Calculated properties

With r2SCAN, we obtain for a substitutional Ga impurity at the Si site (site 1 of 2) in TaSiC2 in Cm (on 1 of 12 sublattice sites) a density of states within about 0.4 eV of the Fermi level of 0.290 states/eV per atom.
Calculations on a neutral Co monovacancy in ZrCoC in P-62m (supercell of 27 atoms) with HSE06 yield a density of states within about 0.4 eV of the Fermi level of 0.173 states/eV per atom, a spin polarisation near the Fermi level of 17.85 %, a net spin moment of the cell of 10.07 μB and a largest spin moment on one atom of 1.606 μB.
Calculations on PtAgBi2O6 in R3 with PBEsol (remark: doubtful: the average over energy may be far from the value at the Fermi level itself, and can even change the other way) yield a density of states within about 0.4 eV of the Fermi level of 0.306 states/eV per atom.
Calculations on Sc7Cl12 in R-3 with r2SCAN yield a density of states within about 0.4 eV of the Fermi level of 0.725 states/eV per atom.
With PBEsol, we obtain for a substitutional Co impurity at the Ni site (site 1 of 2) in PtNi2Cu3Al6 in P4mm (on 1 of 8 sublattice sites) a density of states within about 0.4 eV of the Fermi level of 0.279 states/eV per atom.
Calculations on TaTi4Pt3 in Cmmm with LAK yield a density of states within about 0.4 eV of the Fermi level of 1.010 states/eV per atom.
With PBEsol, we obtain for a neutral Mn monovacancy in MnRuIrGa in R3m (supercell of 32 atoms) a density of states within about 0.4 eV of the Fermi level of 0.561 states/eV per atom, a spin polarisation near the Fermi level of 9.17 %, a net spin moment of the cell of 2.912 μB and a largest spin moment on one atom of 2.857 μB.
With HSEsol, we obtain for a substitutional Cu impurity at the Au site in Nb3Au in P4/mmm (on 1 of 8 sublattice sites) a density of states within about 0.4 eV of the Fermi level of 0.739 states/eV per atom.
Calculations on a neutral Pt vacancy (next to 3 Se and 3 Te) in Pt3TeS2Se3 in P3m1 (36-atom cell) with PBEsol yield a density of states within about 0.4 eV of the Fermi level of 0.289 states/eV per atom.
With WC, we obtain for neutral C at an interstitial site in Ba9SrCa2 in P4/mmm (supercell of 24 atoms) a density of states within about 0.4 eV of the Fermi level of 1.199 states/eV per atom.
With rVV10, we obtain for a neutral S monovacancy (6-fold site) in Zr5P2S4 in R-3m (supercell of 33 atoms) a density of states within about 0.4 eV of the Fermi level of 0.485 states/eV per atom.
Calculations on neutral antisite Al on the Sn sublattice in La5Al2Sn in I4/mcm (supercell of 32 atoms) with r²SCAN+SOC yield a density of states within about 0.4 eV of the Fermi level of 1.019 states/eV per atom.
Calculations on a neutral Ti monovacancy in O3-LiTiS2 (supercell of 52 atoms) with mTASK yield a density of states within about 0.4 eV of the Fermi level of 0.398 states/eV per atom.
With BEEF-vdW, we obtain for Mg3PdAl in Pmmn (remark: doubtful: it relaxed to a cell whose proportions differ from the given one's by over 8%) a density of states within about 0.4 eV of the Fermi level of 0.348 states/eV per atom.
Calculations on LaAuSi in P63/mmc with r²SCAN+SOC yield a density of states within about 0.4 eV of the Fermi level of 0.479 states/eV per atom.
With r2SCAN, we obtain for a substitutional Zn impurity at the Fe site (site 4 of 4) in Fe4Co5Ni7 in P2/m (on 1 of 8 sublattice sites) a density of states within about 0.4 eV of the Fermi level of 0.704 states/eV per atom, a spin polarisation near the Fermi level of -61.22 %, a net spin moment of the cell of 47.31 μB and a largest spin moment on one atom of 3.072 μB.
With LDA, we obtain for a substitutional Ge impurity at the Ga site in ScZn2Ga in P4/mmm (doped with 25% germanium) a density of states within about 0.4 eV of the Fermi level of 0.470 states/eV per atom.
With HSE06, we obtain for Ni3Zn4 in P63/m a density of states within about 0.4 eV of the Fermi level of 0.342 states/eV per atom.
Calculations on Si substituting for Al (13-fold site) in Mn3Al10 in P63/mmc (1 in 20) with r2SCAN yield a density of states within about 0.4 eV of the Fermi level of 0.387 states/eV per atom, a spin polarisation near the Fermi level of -12.23 %, a net spin moment of the cell of 10.93 μB and a largest spin moment on one atom of 2.120 μB.
With SOGGA, we obtain for neutral antisite Zn on the Cu sublattice (14-fold site) in Cu3ZnAl2 in Imma (supercell of 24 atoms) a density of states within about 0.4 eV of the Fermi level of 0.213 states/eV per atom.
Calculations on ZrTi2V6Mn3 in Immm with LDA yield a density of states within about 0.4 eV of the Fermi level of 1.063 states/eV per atom.
Calculations on a substitutional Hf impurity at the Sm site in SmRh3C in R-3m (on 1 of 7 sublattice sites) with r2SCAN yield a density of states within about 0.4 eV of the Fermi level of 0.653 states/eV per atom, a spin polarisation near the Fermi level of 56.45 %, a net spin moment of the cell of 31.53 μB and a largest spin moment on one atom of 5.109 μB.
Calculations on neutral H at an interstitial site in Ag4CuIn in Cm (supercell of 36 atoms) with PBEsol yield a density of states within about 0.4 eV of the Fermi level of 0.263 states/eV per atom.
With SOGGA, we obtain for neutral interstitial Zr in YZrZn in Cmcm (supercell of 36 atoms) a density of states within about 0.4 eV of the Fermi level of 0.914 states/eV per atom.